Cu2MgZn6 [No. 12] was studied in HSE, where its N(E) within ~0.4 eV of E_F equals 0.219 states/eV per atom. Within GGA-PBEsol, a neutral Pt-on-Sc antisite in Sc2Pt3CuSi4 [P-4m2] (40-atom cell) is found to have a N(E) within ~0.4 eV of E_F of 0.406 states/eV per atom. A neutral native nitrogen interstitial in Mn6N [No. 12] (periodic cell with 28 atoms) was studied in LDA, where its N(E) within ~0.4 eV of E_F equals 1.190 states/eV per atom. P2Rh2Sr [No. 139] was studied in optB86b-vdW, where its N(E) within ~0.4 eV of E_F equals 0.664 states/eV per atom. Within r2SCAN+SOC, an aluminum dopant on a gallium site (next to 12 Ga) in AgGa7 [No. 225] (1 out of 28) is found to have a N(E) within ~0.4 eV of E_F of 0.364 states/eV per atom. Au4BiIn [No. 63] was studied in HISS (remark: doubtful), where its N(E) within ~0.4 eV of E_F equals 0.308 states/eV per atom. Within r²SCAN, FeB-type titanium monosilicide [No. 62] is found to have a N(E) within ~0.4 eV of E_F of 0.371 states/eV per atom. Within r²SCAN, Bi2CuPd10Zn [No. 139] is found to have a N(E) within ~0.4 eV of E_F of 0.628 states/eV per atom and an excess enthalpy over a mechanical mixture of P4/mmm Pd5ZnBi and P4/mmm Pd5CuBi of 3.220 meV/atom. A neutral missing copper atom (8-fold site) in Cu3La2MgZn4 [No. 115] (periodic cell with 30 atoms) was studied in GGA-PBEsol, where its N(E) within ~0.4 eV of E_F equals 0.705 states/eV per atom. Within HSE, a lutetium dopant on a scandium site (12-fold site) in OSc2Y2 [No. 123] (1 out of 12) is found to have a N(E) within ~0.4 eV of E_F of 0.757 states/eV per atom. Within HLE17, a neutral native indium interstitial in Ag3Ga4InSr2 [No. 115] (periodic cell with 30 atoms) is found to have a N(E) within ~0.4 eV of E_F of 0.415 states/eV per atom. A neutral missing platinum atom (next to 4 Pt and 8 Rh) in Pt3Rh2 [No. 139] (periodic cell with 45 atoms) was studied in GGA-PBEsol, where its N(E) within ~0.4 eV of E_F equals 1.510 states/eV per atom.